{"compound": "a C vacancy near the interface of SiO2 on the polar faces of 4H-SiC (model 3)", "system": "0.7 Å into the 4H-SiC from interface 2, the C face, (000-1), of 4H-SiC against SiO2, at a site bonded to 4 Si", "method": "hybrid DFT (HSE06)", "remark": "one site in one model; a metastable level; the defect moves or rebonds away from this site; not converged with the cell's size; this method missed its lab check; includes rebonding", "vertical +2-to-+1 level measured from the valence band maximum of 4H-SiC [eV]": 3.17, "reorganization energy in the final charge state, q = +2 → +1 [eV]": 0.34, "vertical +1-to-+2 level measured from the valence band maximum of 4H-SiC [eV]": 1.25, "reorganization energy in the final charge state, q = +1 → +2 [eV]": 1.59, "configuration coordinate displacement ΔQ for the +2/+1 transition [amu^½ Å]": 14.0}
{"compound": "amorphous Ga-Zn oxide (Ga:Zn = 1:1)", "system": "O atom (bonded to 2 Ga and 1 Zn; 2.49 Å from the defect) at interstitial H (charge +1; as a hydroxyl; nearest metals Zn at 2.4 Å, Ga at 2.4 Å, Zn at 2.4 Å, Ga at 2.6 Å and Zn at 3.0 Å)", "method": "LAK on r²SCAN geometries", "remark": "such values missed their lab check; a learned potential made the glass", "¹⁷O QCC (C_Q) [MHz]": 5.27}
{"compound": "Co on the Ni site at the Σ3 (111)[1-10] symmetric tilt grain boundary of CsCl-type NiAl", "system": "areal solute density 1.76 atoms/nm²", "method": "LDA + Landauer transport", "remark": "the same calculation in r2SCAN missed its lab check on pure metals' clean boundaries; what a magnetic solute adds depends strongly on the functional; the functionals differ on the solute's moment; may not be converged; its magnetic state is unsure", "solute-induced increase in specific grain boundary resistance [fΩ m²]": 0.050, "resistance-area product [fΩ m²]": 0.728, "average electron reflection coefficient [%]": 44.1, "Landauer conductance per unit area [×10¹⁵ S/m²]": 0.6065}
{"compound": "3C-silicon carbide", "space_group": "F-43m, no. 216", "system": "W incorporated on the Si sublattice (W_Si), total magnetization (μB): 0 for q = +2, 1 for q = +1", "method": "hybrid DFT (HSE06)", "remark": "such values missed their lab check", "relaxation energy in charge state +2, from the equilibrium geometry of charge state +1 [eV]": 0.33, "Huang–Rhys factor for lattice relaxation after the charge-state change +1 → +2, evaluated in charge state +2": 3.8, "accepting-mode phonon energy ħΩ for charge state +2, along the +2/+1 configuration coordinate [meV]": 78, "relaxation energy in charge state +1, from the equilibrium geometry of charge state +2 [eV]": 0.32, "Huang–Rhys factor for lattice relaxation after the charge-state change +2 → +1, evaluated in charge state +1": 3.8, "accepting-mode phonon energy ħΩ for charge state +1, along the +2/+1 configuration coordinate [meV]": 77}
{"compound": "Ga on Hf's site near the interface of amorphous HfO2 on amorphous InGaZnO4", "system": "5.9 Å into the amorphous HfO2 from interface 2, at a site bonded to 7 O", "method": "DFT (r2SCAN)", "remark": "one site in one model; a metastable level in HSE06; the glass itself may hold the carrier; the same calculation in HSE06 missed its lab check", "E(0/-1) − EV, with EV of amorphous InGaZnO4 [eV]": 0.36}
{"compound": "InAl3As4", "space_group": "P-43m", "system": "interstitial H, an ordered alloy", "method": "DD-RSH-CAM", "remark": "a lower state may be missing; this method missed its lab check", "ε(-1/+1) − Ev [eV]": 1.05, "Ec − ε(-1/+1) [eV]": 1.21}
{"compound": "clean (0001) surface of β-Si3N4", "system": "surface N atom (bonded to 2 Si, and to Mg of the adsorbate; 0.3 Å below the adsorbate-free surface's top heavy atom; one of 2 alike) beside reacted MgCp2 (split into C5H5Mg (on N and Si) and C5H5 (on Si)), 0.67 nm⁻² coverage", "method": "HSE06 ΔSCF on r²SCAN+rVV10 geometries", "remark": "its lab check passed, but had no case like this; the surface is metastable, as it has a lower form; other products may be lower", "N 1s core ionization energy (relative to the vacuum level of the surface with no adsorbate, calibrated using one experimental peak) [eV]": 401.52, "ΔBE(N 1s) vs. the substrate peak [eV]": -1.13}
{"compound": "bare Rh(111)", "system": "band of the umbrella of CH3 bonded to C (mixed with the antisymmetric deformation of CH3 bonded to C; one mode per cell) at the reacting site before the step Et* + H* → C2H6 (earlier: C2H6 dissociates at a bond to H), 1.0 nm² cell", "method": "r²SCAN+rVV10", "participation of the named motion in the band [%]": 63}
{"compound": "polar orthorhombic (Pca21) ZrO2 with Ce on 6.25% of the cation sites", "system": "clamped to the polar phase's (001) plane at +3% biaxial strain, in its own lowest orientation, one quasi-random Zr30Ce2O64 cell", "method": "r²SCAN+rVV10", "average QTAIM atomic charge of Ce [e]": 2.42, "average QTAIM atomic charge of Zr [e]": 2.69, "average QTAIM atomic charge of O [e]": -1.34}
{"compound": "monoclinic zirconia", "system": "N–N complex (N_O–N_O), charge +2, spin 1, on the O site with 3 Zr at a mean 2.09 Å and the O site with 3 Zr at a mean 2.09 Å, about C1 symmetry, nucleus: Zr with 6 O at 2.08 to 2.26 Å and 1 N at 2.29 Å, 3.04 Å from the atom with the most spin", "method": "PBEsol on HSE06 geometries", "remark": "the ground state is unsure; the isotropic part is numerically unsure by about 3 MHz; the isotropic part lacks core polarization", "isotropic component of the ⁹¹Zr hyperfine tensor [MHz]": -22.6}
{"compound": "sublimation Ti2(dmap)2(OiPr)6(s) → Ti2(dmap)2(OiPr)6(g)", "system": "molecular crystal, P-1, Z = 2 per primitive cell, hypothetical packing taken from the Zr analogue, ordered model of a disordered structure", "method": "rev-vdW-DF2", "remark": "this method missed its lab check on differences between like compounds; the molecule's bonding changes as it leaves the crystal; this functional's sublimation energies depend on the pseudopotentials", "E_sub (no ZPE or thermal corrections) [kJ/mol]": 144.5, "heat of sublimation at 298 K (approximated as static energy − 2RT) [kJ/mol]": 139.5, "energy cost of breaking up the lattice into free molecules without geometry relaxation [kJ/mol]": 168.8, "conformational energy change from the in-crystal to the relaxed gas-phase geometry [kJ/mol]": -24.3}
{"compound": "a 5-layer stack of BN in Ab Bc Ca Ac Cb stacking", "system": "sites lettered from the bottom, anions in capitals", "method": "optB86b-vdW", "remark": "not checked against measurements; this method probably binds layers somewhat too strongly", "binding energy per pair of adjacent layers [meV Å⁻²]": 25.48}
{"compound": "acidic Ge–Si hydrolysis (cluster: GeH(SiH3)2-SiH3, model for: SiGe, etchant: aq. H3O⁺)", "system": "3 explicit H2O added, c(etchant) = 1 mol/L, alternative path other than the lowest found, dissociative", "method": "ωB97M-V/C-PCM//B3LYP-D4", "remark": "this method missed its lab check; rough, as a constrained structure stands in for a saddle; ωB97M-V's barriers for Ge and SiGe are far above those from measured etch rates", "Gibbs free energy barrier at 25 °C (largest rise from the reactants or any preceding minimum) [kJ/mol]": 208.7}
{"compound": "Si on Hf's site near the interface of monoclinic HfO2(001) on amorphous SiO2", "system": "0.4 Å into the monoclinic HfO2 from interface 2, at a site bonded to 7 O", "method": "hybrid DFT (HSE06)", "remark": "one site in one model; involves a charge at which the stack's own anions bond to each other; this method missed its lab check; includes rebonding", "configuration coordinate displacement ΔQ for the +2/0 transition [amu^½ Å]": 9.8}
{"compound": "a-In–Ga–Zn–O with cation ratio In:Ga:Zn = 1:3:2", "system": "Zn atom (bonded to 4 O and 1 H; to 4 O without the defect; 1.67 Å from the defect) at an O vacancy holding one H (charge +1; as H on metal; the missing O was bonded to 2 Ga and 2 Zn; nearest metals Zn at 1.7 Å, Ga at 1.9 Å, Ga at 2.3 Å, Zn at 2.4 Å and Ga at 3.4 Å)", "method": "LAK on r²SCAN geometries", "remark": "such values missed their lab check; a learned potential made the glass", "⁶⁷Zn NQCC (C_Q) [MHz]": -15.3}
{"compound": "tetragonal hafnium oxide", "system": "Ag incorporated on the Hf sublattice (Ag_Hf)", "method": "hybrid DFT (HSE06)", "Ag–O nearest-neighbour bond length for charge +1 [Å]": 1.92, "Ag off-site displacement, q = +1 [Å]": 0.26, "Ag–O nearest-neighbour bond length for charge -2 [Å]": 2.11, "Ag off-site displacement, q = -2 [Å]": 0.17, "Ag–O nearest-neighbour bond length for charge -3 [Å]": 2.38, "Ag off-site displacement, q = -3 [Å]": 0.00}